Calculated properties

compound, symmetry, case, theory, remark, result
Ge3 Si2 Sn1, #156, "Ga-for-Si substitution (site 2 of 2), 1 out of 8", PBEsol, -, DOS near EF (about ±0.4 eV) 0.118 states/eV per atom
Ba2 Ca1 O6 W1, #87, "neutral Ba antisite on the Ca site, supercell of 40 atoms", PBEsol, -, mean radial shift ⟨Δr⟩ of the defect's first neighbours (negative if inward) 0.142 Å; largest displacement magnitude among host-lattice atoms 0.302 Å
Al1 In1 Se1 Te1, #156, "freestanding sheet, thickness 1 layer", rev-vdW-DF2, doubtful, electron affinity χ 4.4 eV
Fe, -, "(001) film, about 13 Å thick, with Ta for the outermost Fe", WC, -, DOS near EF (about ±0.2 eV) 0.974 states/eV per atom; spin polarisation of the electronic states near the Fermi level 16.58 %; max. atomic spin moment ms 2.375 Bohr magnetons